Cs2PbCl2At2 (I4/mmm); PET-MAD-S 1.6 (machine-learned potential); Voigt–Reuss–Hill shear modulus 8.81 GPa; aggregate Young's modulus Y (VRH) 21.78 GPa; elastic tensor component C11 31.62 GPa; elastic tensor component C12 8.19 GPa; elastic tensor component C13 3.85 GPa; elastic tensor component C33 29.00 GPa
ScPO3 (R3m); SOGGA11; Voigt–Reuss–Hill shear modulus 17.72 GPa; aggregate Young's modulus Y (VRH) 49.06 GPa; elastic tensor component C11 146.9 GPa; elastic tensor component C12 81.20 GPa; elastic tensor component C13 47.25 GPa; elastic tensor component C33 66.79 GPa
Ag3Au3In2 (C2); MACE-MPA-0 (machine-learned potential); Voigt–Reuss–Hill shear modulus 17.31 GPa; aggregate Young's modulus Y (VRH) 48.75 GPa; frequency of the highest optical mode at Γ in the computed cell 138.5 1/cm; ΔE_mix vs. I4/mmm Ag3In and I4/mmm Au3In -33.62 meV atom⁻¹; polycrystalline Poisson's ratio ν (Hill average) 0.408; aggregate compressional wave velocity VP 2.978 km s⁻¹
CsAuClF2 (C2/m); PET-MAD-S 1.6 (machine-learned potential); Voigt–Reuss–Hill shear modulus 4.33 GPa; aggregate Young's modulus Y (VRH) 11.62 GPa; polycrystalline Poisson's ratio ν (Hill average) 0.343; aggregate compressional wave velocity VP 1.909 km s⁻¹; polycrystalline transverse sound velocity 0.933 km s⁻¹; Debye temperature (elastic) 104.1 K
Ag8In2Ga (C2/m); MACE-MPA-0 (machine-learned potential); Voigt–Reuss–Hill shear modulus 17.89 GPa; aggregate Young's modulus Y (VRH) 49.59 GPa; frequency of the highest optical mode at Γ in the computed cell 134.2 1/cm; ΔE_mix vs. C2/m Ag8In3 and C2/m Ag8Ga3 2.975 meV atom⁻¹; polycrystalline Poisson's ratio ν (Hill average) 0.386; aggregate compressional wave velocity VP 3.195 km s⁻¹
TaVCu (Cmmm); PET-OMAD-S (machine-learned potential); Voigt–Reuss–Hill shear modulus 53.32 GPa; aggregate Young's modulus Y (VRH) 144.9 GPa; frequency of the highest optical mode at Γ in the computed cell 270.0 1/cm; polycrystalline Poisson's ratio ν (Hill average) 0.359; aggregate compressional wave velocity VP 4.560 km s⁻¹; polycrystalline transverse sound velocity 2.139 km s⁻¹
Cu3ScIn2O6 (C2/m); MACE-MPA-0 (machine-learned potential); Voigt–Reuss–Hill shear modulus 33.68 GPa; aggregate Young's modulus Y (VRH) 92.39 GPa; frequency of the highest optical mode at Γ in the computed cell 614.8 1/cm; ΔE_mix vs. R-3m CuInO2 and R-3m CuScO2 21.27 meV atom⁻¹; polycrystalline Poisson's ratio ν (Hill average) 0.371; aggregate compressional wave velocity VP 5.455 km s⁻¹
VIn3Ga (R-3m); MACE-MPA-0 (machine-learned potential); Voigt–Reuss–Hill shear modulus 33.19 GPa; aggregate Young's modulus Y (VRH) 83.74 GPa; frequency of the highest optical mode at Γ in the computed cell 257.8 1/cm; ΔE_mix vs. Im-3m VGa4 and Im-3m VIn4 13.76 meV atom⁻¹; polycrystalline Poisson's ratio ν (Hill average) 0.262; aggregate compressional wave velocity VP 3.951 km s⁻¹
CaMg5AlGa (C2/c); PET-OMat-S (machine-learned potential); Voigt–Reuss–Hill shear modulus 20.14 GPa; aggregate Young's modulus Y (VRH) 51.22 GPa; frequency of the highest optical mode at Γ in the computed cell 304.4 1/cm; polycrystalline Poisson's ratio ν (Hill average) 0.272; aggregate compressional wave velocity VP 5.319 km s⁻¹; polycrystalline transverse sound velocity 2.977 km s⁻¹
La5As4Bi (R-3m); PET-OMat-S (machine-learned potential); Voigt–Reuss–Hill shear modulus 32.19 GPa; aggregate Young's modulus Y (VRH) 81.81 GPa; elastic tensor component C11 98.84 GPa; elastic tensor component C12 35.11 GPa; elastic tensor component C13 44.01 GPa; elastic tensor component C33 90.89 GPa
SrInSn4 (Immm); PET-OMAD-S (machine-learned potential); Voigt–Reuss–Hill shear modulus 17.63 GPa; aggregate Young's modulus Y (VRH) 46.00 GPa; polycrystalline Poisson's ratio ν (Hill average) 0.305; aggregate compressional wave velocity VP 3.070 km s⁻¹; polycrystalline transverse sound velocity 1.627 km s⁻¹; Debye temperature (elastic) 178.0 K
Ta5Rh4Pd (P4/mmm); PET-OMat-S (machine-learned potential); Voigt–Reuss–Hill shear modulus 66.46 GPa; aggregate Young's modulus Y (VRH) 181.0 GPa; elastic tensor component C11 347.2 GPa; elastic tensor component C12 123.5 GPa; elastic tensor component C13 176.3 GPa; elastic tensor component C33 325.0 GPa